DFT results

At the HSE06-D3(BJ)//r2SCAN+rVV10 with a ωB97M-V cluster correction level, the etch step (*CH2)2(*O)SiF + H2O(g) → (*CH2)2SiF(OH) + *OH (H2O breaking the Si-O back bond; CH2 in place of two of the site's O neighbours) on α-cristobalite SiO2(101) with 4.9 single silanols per nm² (1.63 nm² cell) (remark: r2SCAN+rVV10 missed its lab check on barriers) shows an E_act (adsorbed reactants → TS) of 1.93 eV, an E(TS) − E(separated reactants) of 1.28 eV and a backward activation energy E_a,b of 0.93 eV.